Calculated properties

| Formula | Symmetry | System | Method | Remark | Result |
|---|---|---|---|---|---|
| 3C-SiC | F-43m | Ag on C's site, charge +3, no free-carrier scattering | HSE06 (partly with r2SCAN force constants) + T-matrix and Boltzmann transport | the same calculation in r2SCAN missed its lab check on dopants that give free carriers; the defect's scattering is probably a little low; from a small supercell, whose images affect the defect strongly | defect concentration giving ΔκL/κL,0 = −10% at 300 K 1.1e+18 cm⁻³; defect concentration giving ΔκL/κL,0 = −50% at 300 K 3.8e+19 cm⁻³ |
| MgO | Fm-3m, cubic | Sc_Mg center, q = +1, no scattering by free electrons or holes | HSE06 (partly with r2SCAN force constants) + T-matrix and Boltzmann transport | the same calculation in r2SCAN missed its lab check on dopants that give free carriers; the defect's scattering is probably a little low | defect concentration giving ΔκL/κL,0 = −10% at 300 K 1e+20 cm⁻³ |
| cubic diamond (C) | - | Li_C center, neutral charge state, spin magnetic moment 3 μB | r2SCAN + T-matrix and Boltzmann transport | this method missed its lab check; leaves out scattering by the defect's spin or reorientation; rough, as an atom is too loosely held to be harmonic | defect concentration giving ΔκL/κL,0 = −10% at 300 K 1.4e+18 cm⁻³; defect concentration giving ΔκL/κL,0 = −50% at 300 K 2.3e+19 cm⁻³ |
| α-Al2O3 | R-3c | Mn on Al's site, charge -1, 5 unpaired electrons, no free-carrier scattering, averaged over directions | PBEsol (partly with r2SCAN force constants) + T-matrix and Boltzmann transport | the same calculation in r2SCAN missed its lab check on dopants that give free carriers; the defect's scattering is probably a little low; leaves out scattering by the defect's spin or reorientation | defect concentration giving ΔκL/κL,0 = −10% at 300 K 4.2e+19 cm⁻³; defect concentration giving ΔκL/κL,0 = −50% at 300 K 8.7e+20 cm⁻³ |
| GaInZnO4 | R3m, rhombohedral | Ca_Zn center, charge-neutral defect, ordered configuration, averaged over crystal directions | PBEsol (partly with r2SCAN force constants) + T-matrix and Boltzmann transport | the same calculation in r2SCAN missed its lab check; the real, disordered material conducts heat much less well | defect concentration giving ΔκL/κL,0 = −10% at 300 K 1.1e+20 cm⁻³ |